## F6FeSc (R-3, no. 148)
r2SCAN+U and HSE06 results
strongest infrared line: 478 cm-1
strongest infrared line's intensity: 1687 km/mol
total infrared intensity: 3920 km/mol
highest polar longitudinal frequency: 678 cm-1

## B3N6NaSr4 (Im-3m, no. 229)
r2SCAN results
strongest infrared line: 1714 cm-1
strongest infrared line's intensity: 5200 km/mol
total infrared intensity: 9725 km/mol
highest polar longitudinal frequency: 1746 cm-1

## Ca2N3V (C2/c, no. 15)
r2SCAN results
strongest infrared line: 692 cm-1
strongest infrared line's intensity: 1650 km/mol
total infrared intensity: 8526 km/mol
highest polar longitudinal frequency: 965 cm-1

## MgCd3Se4 (P-43m)
r2SCAN+rVV10 and r2SCAN results
strongest infrared line: 282 cm-1
strongest infrared line's intensity: 608 km/mol
total infrared intensity: 1480 km/mol
highest polar longitudinal frequency: 299 cm-1

## MgO8S2Sn (C2/m, no. 12)
r2SCAN results
strongest infrared line: 1035 cm-1
strongest infrared line's intensity: 2594 km/mol
total infrared intensity: 9045 km/mol
highest polar longitudinal frequency: 1289 cm-1

## LaO9V3 (P21/m, no. 11)
r2SCAN results
strongest infrared line: 616 cm-1
strongest infrared line's intensity: 2284 km/mol
total infrared intensity: 12988 km/mol
highest polar longitudinal frequency: 1033 cm-1

## AgAsNiO5 (P-1, no. 2)
r2SCAN+U and HSE06 results
strongest infrared line: 718 cm-1
strongest infrared line's intensity: 3070 km/mol
total infrared intensity: 7775 km/mol
highest polar longitudinal frequency: 888 cm-1

## SrCaHf2O6 (Pmc21)
r2SCAN results
strongest infrared line: 226 cm-1
strongest infrared line's intensity: 1600 km/mol
total infrared intensity: 10903 km/mol
highest polar longitudinal frequency: 778 cm-1

## Sr5Ca3Te8 (R-3m)
r2SCAN+rVV10 and r2SCAN results
strongest infrared line: 146 cm-1
strongest infrared line's intensity: 963 km/mol
total infrared intensity: 3173 km/mol
highest polar longitudinal frequency: 206 cm-1

## Sr2SiTe2Se2 (P21/m)
r2SCAN+rVV10 and r2SCAN results
strongest infrared line: 378 cm-1
strongest infrared line's intensity: 395 km/mol
total infrared intensity: 1526 km/mol
highest polar longitudinal frequency: 419 cm-1

## KCoPO4·H2O (Pc, no. 7)
r2SCAN+U and HSE06 results
strongest infrared line: 3500 cm-1
strongest infrared line's intensity: 1325 km/mol
total infrared intensity: 6589 km/mol
highest polar longitudinal frequency: 3535 cm-1

## AsNaZn (P4/nmm, no. 129)
r2SCAN results
strongest infrared line: 153 cm-1
strongest infrared line's intensity: 528 km/mol
total infrared intensity: 688 km/mol
highest polar longitudinal frequency: 237 cm-1

## AuLaSeSrTe2 (Cmcm, no. 63)
r2SCAN+rVV10 and r2SCAN results
strongest infrared line: 126 cm-1
strongest infrared line's intensity: 336 km/mol
total infrared intensity: 1188 km/mol
highest polar longitudinal frequency: 176 cm-1

## MgSe2Zn (Cm, no. 8)
r2SCAN+rVV10 and r2SCAN results
strongest infrared line: 301 cm-1
strongest infrared line's intensity: 205 km/mol
total infrared intensity: 918 km/mol
highest polar longitudinal frequency: 340 cm-1

## Be2GeN4Si (I-4, no. 82)
r2SCAN results
strongest infrared line: 710 cm-1
strongest infrared line's intensity: 2881 km/mol
total infrared intensity: 8373 km/mol
highest polar longitudinal frequency: 1022 cm-1

## Ba2CrO6Ta (Fm-3m, no. 225)
r2SCAN+U and HSE06 results
strongest infrared line: 278 cm-1
strongest infrared line's intensity: 5638 km/mol
total infrared intensity: 12609 km/mol
highest polar longitudinal frequency: 701 cm-1

## magnesium indium oxide (Imma, no. 74)
r2SCAN results
strongest infrared line: 375 cm-1
strongest infrared line's intensity: 1124 km/mol
total infrared intensity: 4407 km/mol
highest polar longitudinal frequency: 656 cm-1

## C6H4Cu2N2S2 (Ama2, no. 40)
r2SCAN+rVV10 and r2SCAN results
strongest infrared line: 2137 cm-1
strongest infrared line's intensity: 714 km/mol
total infrared intensity: 1916 km/mol
highest polar longitudinal frequency: 3214 cm-1

## strontium chlorate (Fdd2, no. 43)
r2SCAN results
strongest infrared line: 900 cm-1
strongest infrared line's intensity: 914 km/mol
total infrared intensity: 3818 km/mol
highest polar longitudinal frequency: 1083 cm-1

## Ba2I2O (Ibam, no. 72)
r2SCAN+rVV10 and r2SCAN results
strongest infrared line: 282 cm-1
strongest infrared line's intensity: 746 km/mol
total infrared intensity: 1817 km/mol
highest polar longitudinal frequency: 383 cm-1

## BeHgSe2 (P-4m2, no. 115)
r2SCAN results
strongest infrared line: 397 cm-1
strongest infrared line's intensity: 938 km/mol
total infrared intensity: 1513 km/mol
highest polar longitudinal frequency: 503 cm-1

## O6Sc3Ti (P-1, no. 2)
PBEsol+U results
strongest infrared line: 383 cm-1
strongest infrared line's intensity: 1570 km/mol
total infrared intensity: 10476 km/mol
highest polar longitudinal frequency: 721 cm-1

## CsHgSe3Y (Cmcm, no. 63)
r2SCAN+rVV10 and r2SCAN results
strongest infrared line: 135 cm-1
strongest infrared line's intensity: 505 km/mol
total infrared intensity: 1151 km/mol
highest polar longitudinal frequency: 216 cm-1

## AlGaMgSeTe3 (P1, no. 1)
r2SCAN+rVV10 and r2SCAN results
strongest infrared line: 268 cm-1
strongest infrared line's intensity: 310 km/mol
total infrared intensity: 1828 km/mol
highest polar longitudinal frequency: 357 cm-1

## BaSrTe2 (R-3m)
r2SCAN+rVV10 and r2SCAN results
strongest infrared line: 112 cm-1
strongest infrared line's intensity: 374 km/mol
total infrared intensity: 598 km/mol
highest polar longitudinal frequency: 157 cm-1

## F4LaRb (Pnma, no. 62)
r2SCAN results
strongest infrared line: 211 cm-1
strongest infrared line's intensity: 323 km/mol
total infrared intensity: 1457 km/mol
highest polar longitudinal frequency: 411 cm-1

## Ru3Sn2Ta2 (R3m, no. 160)
r2SCAN results
strongest infrared line: 186 cm-1
strongest infrared line's intensity: 1073 km/mol
total infrared intensity: 5868 km/mol
highest polar longitudinal frequency: 279 cm-1

## Ba2Cu2STe2 (C2/m, no. 12)
r2SCAN+rVV10 and r2SCAN results
strongest infrared line: 217 cm-1
strongest infrared line's intensity: 278 km/mol
total infrared intensity: 1364 km/mol
highest polar longitudinal frequency: 278 cm-1

## Hg3MgTe4 (I-42m, no. 121)
r2SCAN+rVV10 and r2SCAN results
strongest infrared line: 246 cm-1
strongest infrared line's intensity: 399 km/mol
total infrared intensity: 1408 km/mol
highest polar longitudinal frequency: 259 cm-1

## cesium dichloroiodide (R-3m, no. 166)
r2SCAN+rVV10 and r2SCAN results
strongest infrared line: 216 cm-1
strongest infrared line's intensity: 486 km/mol
total infrared intensity: 584 km/mol
highest polar longitudinal frequency: 294 cm-1

## CsSbF6 (R-3)
r2SCAN results
strongest infrared line: 633 cm-1
strongest infrared line's intensity: 546 km/mol
total infrared intensity: 1242 km/mol
highest polar longitudinal frequency: 674 cm-1

## AgAsK2 (Cmcm, no. 63)
r2SCAN+rVV10 and r2SCAN results
strongest infrared line: 189 cm-1
strongest infrared line's intensity: 99.0 km/mol
total infrared intensity: 418 km/mol
highest polar longitudinal frequency: 241 cm-1